First-principles data

According to DD-r2SCAN, Pd on Al's site in wurtzite AlN [P63mc] (net spin 3 μB at charge 0 and 2 μB at charge -1) (remark: such values missed their lab check) has a reorganisation energy λ for q = 0, starting at the q = -1 equilibrium geometry of 0.58 eV, an electron–phonon coupling strength (Huang–Rhys factor) in charge state 0, from the geometry of charge state -1 of 8.0, a 1D effective phonon energy ħΩ, charge 0, 0/-1 CCD of 61 meV, a reorganisation energy λ for q = -1, starting at the q = 0 equilibrium geometry of 0.61 eV, an electron–phonon coupling strength (Huang–Rhys factor) in charge state -1, from the geometry of charge state 0 of 8.4 and a 1D effective phonon energy ħΩ, charge -1, 0/-1 CCD of 61 meV.
According to r2SCAN+rVV10, an O atom (in C4H10O2Sb; bonded to C and Sb) of the adsorbed product of the step O-H* + Sb(OEt)3 → O-Sb(OEt)2* + EtOH on α-cristobalite SiO2(101) with 4.9 single silanols per nm² (coverage 0.61 per nm²) (remark: the product may have lower forms) has an O–C bond length of 1.43 Å, an O–Sb bond length of 1.94 Å and a vertical position with respect to the top non-H surface atom prior to adsorption of 2.3 Å.
According to r2SCAN+rVV10//rev-vdW-DF2, the reaction AlH3(N(CH3)3)* → AlH3* + N(CH3)3* on Rh(111) precovered with 1.3 hfac per nm² (1.57 nm² cell, hfac: hexafluoroacetylacetonate) (remark: the same calculation in rev-vdW-DF2 missed its lab check on clean surfaces' barriers; the clean surface was searched harder than the layer; only an estimate, as no saddle converged; the slab's lower magnetic state isn't used; the clean surface's value is doubtful; the clean surface's cell may differ in width) has a ΔEa,app (covered − clean), with gas-phase reference states of 0.77 eV.
According to r²SCAN, F migration by the interstitial mechanism in ZrSi2 [Cmcm] (at the highest saddle for diffusion in three dimensions, F next to 2 Si and 2 Zr) has a F Bader charge of -0.99 e and a Bader atomic volume of fluorine of 8.8 Å^3.
At the HSE06 ΔSCF on r2SCAN+rVV10 geometries level, a C atom (in C4F5; bonded to 2 C, and to O of the surface) of reacted hexafluorobutadiene (split into C4F5 (on Hf and O) and F (on Hf)) on fluorinated monoclinic HfO2(001), with 7.6 bridging F per nm² (coverage 0.95 per nm²) (remark: its lab check passed, but had no case like this; one of several forms of this termination; the surface is metastable, as it has a lower form; other products may be lower) shows a binding energy Eb of the carbon 1s level with respect to the vacuum level of the surface without adsorbates (calibrated to one measured line) of 292.87 eV.
According to harmonic transition-state theory on rev-vdW-DF2, the reaction MoH2Cp2* + O* → MoH2(cyclo[CCHCHCHCH])(Cp)* + OH* on Mo(110) precovered with 6.8 O per nm² (1.75 nm² cell) (remark: this method missed its lab check on clean surfaces' barriers; an adsorbate's ring lies on the surface, and has nearly left its metal; may be too fast, as any rise to the separated fragments isn't counted) has a log10(kf/s⁻¹) at 200 °C, per site at unit coverages of -2.6, a log10(kf/s⁻¹) at 300 °C, per site at unit coverages of 0.1 and a log10(kf/s⁻¹) at 400 °C, per site at unit coverages of 2.1.
At the r2SCAN ΔSCF on r2SCAN+rVV10 geometries level, a surface O atom (bonded to 2 Al, and to Ga of the adsorbate; level with the adsorbate-free surface's top heavy atom; one of 2 alike) beside the adsorbed product of the step O-H* + O-GaEt2* → (O)2GaEt* + C2H6 (earlier: GaEt3 binds at O-H and loses Et as C2H6) on hydroxylated alpha-phase Al2O3 (0001) with 15.3 × 10¹⁴ bridging OH groups per cm² (coverage 0.73 per nm²) (remark: its lab check passed, but had no case like this; the product may have lower forms) shows a binding energy Eb of the oxygen 1s level with respect to the vacuum level of the surface without adsorbates (calibrated to one measured line) of 533.82 eV, an O 1s binding energy shift relative to the substrate peak of -0.42 eV, an initial-state contribution to the O 1s core-level shift relative to the substrate peak of -0.63 eV and a core-hole screening contribution to the O 1s BE shift relative to the substrate signal of 0.21 eV.
According to HSE06, a complex of fluorine at the oxygen position and titanium at the zirconium position (F_O–Ti_Zr) in monoclinic ZrO2 (in its lowest form at each charge) (remark: the supercell may bias an open shell's anisotropy; not checked against measurements) has a CTL (0/-1) referenced to the valence band edge, cell volume changed hydrostatically by -1.5% of 4.939 eV, a CTL (0/-1) referenced to the valence band edge, cell volume changed hydrostatically by +1.5% of 4.798 eV, a thermodynamic transition level ε(0/-1) relative to the valence band maximum under -2% biaxial strain in the (001) plane of 5.078 eV, a thermodynamic transition level ε(0/-1) relative to the valence band maximum under +2% biaxial strain in the (001) plane of 4.693 eV, a (0/-1) charge transition level above the VBM at -1% strain under uniaxial stress along [100] of 4.916 eV and a (0/-1) charge transition level above the VBM at +1% strain under uniaxial stress along [100] of 4.805 eV.
At the r2SCAN+rVV10 level, Zr(NEtMe)4 adsorbed on Si0.5Ge0.5(100), with OH on each dimer's Si and H on its Ge, on alternate sides of the row (coverage 0.41 per nm², intact) (remark: one random arrangement of the alloy; at best metastable, as a reacted form is lower in r2SCAN+rVV10) shows an adsorbate net charge from Bader analysis of 0.13 e and an adsorption-induced change in vacuum level, ΔE_vac of -0.41 eV.
According to DD-PBE0 on HSE06 geometries, a complex of chlorine at the oxygen position and iron at the gallium position (Cl_O–Fe_Ga) in beta-Ga2O3 [C2/m, no. 12] (charge +1, spin 5/2, on the O site with 3 Ga at a mean 1.91 Å and the Ga site with 6 O at a mean 2.00 Å, about C1 symmetry, nucleus: Cl with 2 Ga at 2.27 to 2.40 Å and 1 Fe at 2.40 Å, part of the defect, 2.4 Å from the atom with the most spin) (remark: the isotropic part lacks core polarization) has a ³⁵Cl isotropic hyperfine coupling constant of 7.37 MHz and an axial part b of the chlorine-35 hyperfine interaction (where A∥ = a + 2b) of 2.47 MHz.
At the DD-r2SCAN level, a complex of bismuth on a lattice site and a native silicon interstitial (Bi_Si–Si_i) in Si (net spin 1 μB at charge 0 and 0 μB at charge -1) (remark: it has rearranged away from the named sites; such barriers missed their lab check, and real ones can be far lower) shows a classical thermal barrier for electron capture from the 1D configuration-coordinate model, starting charge state 0 of 0.48 eV and a nonradiative electron capture barrier in the Marcus approximation, charge state 0 before capture of 0.30 eV.
At the HSE06 ΔSCF on r2SCAN+rVV10 geometries level, an In atom (in C2H6In; bonded to 2 C, and to 2 S of the surface) of the adsorbed product of the step S-H* + InMe3 → S-InMe2* + CH4 on (SH + H)/Ge(100)-(2×1) (one pair per dimer, all SH on one side of the row) (coverage 0.78 per nm²) (remark: not checked against measurements; the product may have lower forms) shows an In 3d5/2 binding energy shift relative to In bonded to 3 C in gas-phase trimethylindium of -1.17 eV.
According to optB86b-vdW on r2SCAN geometries, diffusion of interstitial niobium in RhSi [Pnma, no. 62] (axes b < a < c) (remark: not checked against measurements) has an energy barrier for migration parallel to [010] of 1.22 eV, a migration barrier in all three dimensions of 1.76 eV, a transition-state solution energy of Nb, highest saddle, vs. elemental bulk Nb of 4.74 eV, an energy of the true interstitial relative to the lowest-energy configuration, in which it occupies a host site of 0.70 eV and an interstitial migration energy Em along a path that never takes a substitutional site of 0.52 eV.
According to r2SCAN+rVV10, the short-circuited Au(110)/Pca2_1-Hf0.5Zr0.5O2(001)/Au(110) heterostructure (8 cation planes thick, ordered alloy, fcc Au strained to fit the film, abrupt single-domain model, polarization counted from cubic fluorite) (remark: not checked against measurements; the electrode is strained by up to 6.0%; an electrode reconstructed) has a ratio of the out-of-plane polarization in the middle of the film to that of the bulk of 102 %.
According to DD-PBE0 on HSE06 geometries, Cl on C's site next to interstitial F in 4H-SiC [P63mc] (4H polytype, charge -1, spin 1/2, on the hexagonal site of C, about C1 symmetry, nucleus: C with 4 Si at 1.84 to 1.89 Å, 1.84 Å from the atom with the most spin) has an isotropic ¹³C hyperfine coupling constant of 21.5 MHz, a dipolar ¹³C hyperfine coupling constant T (A∥ = a_iso + 2T) of 2.38 MHz and a Voronoi spin population of the atom of 0.029 electrons.
According to PBEsol on r2SCAN+rVV10 geometries, a shorted capacitor of polar (Pca21) Hf0.5Zr0.5O2 (111) between Ru(0001) electrodes (6 cation planes thick, ordered alloy, hcp Ru strained to fit the film, abrupt single-domain model, polarization counted from cubic fluorite, with Mo in place of all the outermost cations and 1 O added for each outermost cation at its top interface, polarized away from the top interface) (remark: not checked against measurements) has an internal electric field along the film normal (positive along the polarization) of -2.3 MV/cm.
At the r2SCAN+rVV10 level, the band of the antisymmetric C-H stretch of CH2 bonded to C and three Ru (one mode per cell) at the reacting site before the step ZnEt* → Zn* + Et* (earlier: ZnEt2 dissociates at its bond to Et) on bare Ru(0001) (1.0 nm² cell) (remark: not checked against measurements) shows an IIR per cell (E ⊥ surface) of 0.3 km/mol.